First-principles data

W2MoCrN4 (Cm, No. 8), neutral missing W atom (VW) (site 2 of 2), 24-atom cell by DFT (r2SCAN) (remark: doubtful) -> total spin magnetic moment of the cell 6.616 Bohr magnetons
MnS (manganese sulfide) (R-3m, No. 166) by DFT (LDA) -> largest local spin magnetic moment μ_spin 4.364 Bohr magnetons; vs measured: MnS (α, Fm-3m): ordered moment 5 μB (for Mn, low temperature, neutron diffraction)
MnWO4 (P2/c), (001) surface, 7.5 Å film by DFT (r2SCAN) -> computed E_g 1.3 eV
GaAlBi2 (P3m1), (11-20) surface, 11.2 Å film by SevenNet-l3i5 (machine-learned potential) -> surface energy σ 0.3 J/m²